{"formula": "(0 0 1) C2FeY2 surface", "sg": "C2/m, #12", "case": "film thickness 16.9 Å", "xc": "HSE06", "calculated energy band gap [eV]": 0.0}
{"formula": "(1 0 0) O4TbV surface", "sg": "I4_1/amd, #141", "case": "film thickness 10.7 Å", "xc": "PBEsol", "remark": "doubtful: the gap is so narrow that the bands may be crossed or inverted", "calculated energy band gap [eV]": 0.1}
{"formula": "(1 0 0) Ga2IrO6 surface", "sg": "Pnnm, #58", "case": "film thickness 9.0 Å", "xc": "MACE-MPA-0 (machine-learned potential)", "surface energy per unit area [J m⁻²]": 0.4}
{"formula": "graţianite (Bi2MnS4)", "case": "neutral Bi monovacancy (6-fold site), 28 atoms per supercell", "xc": "r2SCAN50", "remark": "not the ground state; doubtful", "calculated maximum gap around the Fermi energy [eV]": 1.567}